{"formula": "RuIrCuAl", "sg": "P4mm", "case": "(1 1 0)-oriented surface, slab thickness = 10.1 Å", "xc": "PBEsol", "density of states within about 0.2 eV of the Fermi level [states/eV per atom]": 0.815}
{"formula": "Pd2Au4InSn7", "sg": "P1", "xc": "PBEsol", "density [g/cm³]": 10.26, "mean distance to the nearest neighbour [Å]": 2.715, "lattice constant a [Å]": 6.793, "lattice constant b [Å]": 6.911, "lattice constant c [Å]": 7.998, "mean distance from Sn to its 5 nearest neighbours [Å]": 2.788}
{"formula": "TiVW4N6", "sg": "Pm", "case": "neutral W vacancy (site 2 of 4), 24-atom cell, from the pure elements", "xc": "PBEsol", "formation energy [eV]": -0.91}
{"formula": "Mo5WGe6Si6", "sg": "Amm2", "xc": "PET-OMAD-S (machine-learned potential)", "shear modulus (Hill average) [GPa]": 144.2, "Young's modulus (Hill average) [GPa]": 344.9, "highest zone-centre vibration of the computed cell [cm⁻¹]": 366.5, "energy of mixing from WGeSi and MoGeSi in the Fmm2 structure [meV/atom]": -0.686, "Poisson's ratio (Hill average)": 0.196, "longitudinal speed of sound in a polycrystal [km/s]": 6.768}
{"formula": "PbSnSSe", "sg": "R3m", "xc": "PBEsol", "lattice constant a [Å]": 4.188, "lattice constant c [Å]": 41.06}
{"formula": "MoN", "sg": "P63/mmc", "case": "Fe atom occupying a Mo lattice site (FeMo) (site 2 of 2), 1/16 substitution", "xc": "MACE-MPA-0 (machine-learned potential)", "substitution energy [eV]": 0.73}
{"formula": "KAg2SbSe4", "sg": "I-42m", "case": "(100) surface, 17.5 Å film", "xc": "r2SCAN", "ionization energy [eV]": 4.91}
{"formula": "Zr3RuRh2", "sg": "P4/mmm", "case": "Mn atom occupying a Ru lattice site (MnRu), 1/4 substitution", "xc": "OFR2", "remark": "doubtful: it includes the strain energy of another functional's geometry", "substitution energy [eV]": 0.83}
{"formula": "Ge5Si7", "sg": "P2", "case": "neutral Li interstitial, 48-atom cell, Ge-rich", "xc": "HSE06", "remark": "doubtful: it includes the strain energy of another functional's geometry", "formation energy [eV]": 0.45}
{"formula": "Ta6RhPt5", "sg": "Immm", "case": "neutral Pt on the Ta site (PtTa) (next to 6 Pt, 2 Rh and 4 Ta), 36 atoms/cell", "xc": "PBEsol", "density of states within about 0.4 eV of the Fermi level [states/eV per atom]": 0.602}
{"formula": "Ag2CuAsS4", "sg": "I-4", "case": "Pb substituting for Ag (site 1 of 2), 1 in 8", "xc": "PBEsol", "substitution energy [eV]": 0.45}
{"formula": "NbW4Mo", "sg": "C2/m", "case": "Zr atom occupying a W lattice site (ZrW) (next to 2 Mo, 1 Nb and 5 W), 1/24 substitution", "xc": "SOGGA", "remark": "doubtful", "density of states within about 0.4 eV of the Fermi level [states/eV per atom]": 0.468}
{"formula": "Zr2TiC3", "sg": "I4/mmm", "case": "neutral interstitial H (H(i)), 30-atom simulation cell, with respect to the elemental phases", "xc": "SCAN+rVV10", "remark": "doubtful: it includes the strain energy of another functional's geometry", "formation energy [eV]": 0.45}
{"formula": "InAlSb2", "sg": "R3m", "case": "(11-20)-oriented surface, slab thickness = 4.5 Å", "xc": "r2SCAN", "mean distance to the nearest neighbour [Å]": 2.673, "distance between the film's outermost nuclei [Å]": 3.033, "shortest distance between two atoms [Å]": 2.622}
{"formula": "VAlO3", "sg": "P21/m", "case": "(1 0 0)-oriented surface, slab thickness = 9.8 Å", "xc": "vdW-DF2", "remark": "not the ground state", "electron affinity [eV]": 4.67}
{"formula": "Ta2Mo5", "sg": "I4/mmm", "xc": "PBEsol", "volume [Å³ per atom]": 15.9}
{"formula": "In2AlN2As", "sg": "P3m1", "case": "S substituting for As, 1 in 4", "xc": "LDA", "density of states within about 0.4 eV of the Fermi level [states/eV per atom]": 0.075}
{"formula": "Ti3Si5C8", "sg": "Pm", "case": "Al atom occupying a Si lattice site (AlSi) (site 4 of 5), 1/10 substitution", "xc": "PBEsol", "remark": "doubtful: the moment doesn't fit the electron count, so bands are partly filled on this k-mesh", "net spin moment of the cell [μB]": 0.805, "largest spin moment on one atom [μB]": 0.115}
{"formula": "Ti4CuZn", "sg": "P4/mmm", "case": "(110) surface, 10.3 Å film", "xc": "LDA", "work function [eV]": 4.09}
{"formula": "α-cristobalite GeO2", "sg": "P41212", "case": "Li substituting for Ge, 1 in 8", "xc": "r2SCAN", "lattice constant a [Å]": 5.233, "lattice constant c [Å]": 6.763, "mean distance from the doped site to its 4 nearest neighbours [Å]": 1.892, "change in volume per atom [%]": 4.220}
{"formula": "Rb2CdO2", "sg": "Pbcn", "case": "(0 1 0)-oriented surface, slab thickness = 9.5 Å", "xc": "SCAN", "electron affinity [eV]": 1.78}
{"formula": "Ti8SiC3", "sg": "R-3m", "case": "Zr atom occupying a Ti lattice site (ZrTi) (3-fold site), 1/16 substitution", "xc": "HSE06", "density of states within about 0.4 eV of the Fermi level [states/eV per atom]": 0.422}
{"formula": "Cr2Al", "sg": "P-3m1", "case": "(10-10)-oriented surface, slab thickness = 10.5 Å", "xc": "r2SCAN", "remark": "doubtful", "magnetic moment [μB per atom]": 0.67}
{"formula": "Hf2VSnS8", "sg": "P2/m", "case": "2D sheet, 1-layer", "xc": "PBEsol+DMFT", "largest lasting moment of a d shell in the paramagnet [μB]": 1.091, "largest instantaneous moment of a d shell [μB]": 1.846, "mass enhancement of the quasiparticles": 3.082}
{"formula": "RhPtPd4", "sg": "C2/m", "case": "(0 0 1)-oriented surface, slab thickness = 12.6 Å", "xc": "HSE12", "remark": "doubtful: it includes the strain energy of another functional's geometry", "surface energy [J/m²]": 1.95}
{"formula": "SrPd3Si", "sg": "C2/m", "case": "Pt atom occupying a Pd lattice site (PtPd) (12-fold site), 1/18 substitution", "xc": "OFR2", "remark": "doubtful: it includes the strain energy of another functional's geometry", "substitution energy [eV]": -0.31}
{"formula": "UV2", "sg": "Fd-3m", "case": "Lu atom occupying a U lattice site (Lu(U)), 1/8 substitution", "xc": "r²SCAN-L", "density of states within about 0.4 eV of the Fermi level [states/eV per atom]": 1.774}
{"formula": "Sr4MoO6", "sg": "R-3c", "xc": "LDA", "density of states within about 0.4 eV of the Fermi level [states/eV per atom]": 0.361, "spin polarisation near the Fermi level [%]": 57.22, "largest spin moment on one atom [μB]": 1.301}
{"formula": "MgZr3Ni8", "sg": "Cm", "case": "neutral Mg on the Zr site (MgZr) (next to 1 Mg, 12 Ni and 3 Zr), 36 atoms/cell", "xc": "PBEsol", "remark": "doubtful: it relaxed to a cell whose proportions differ from the given one's by over 8%", "density of states within about 0.4 eV of the Fermi level [states/eV per atom]": 0.813}
{"formula": "IrO2", "sg": "Pa-3", "xc": "OFR2", "density of states within about 0.4 eV of the Fermi level [states/eV per atom]": 0.621}
{"formula": "Sc4Pd5Ag", "sg": "P4/mmm", "xc": "r²SCAN+SOC", "remark": "doubtful: it includes the strain energy of another functional's geometry", "formation energy [eV per atom]": -0.81}
{"formula": "Ti5C2N3", "sg": "Immm", "xc": "HSE06", "volume [Å³ per atom]": 9.6}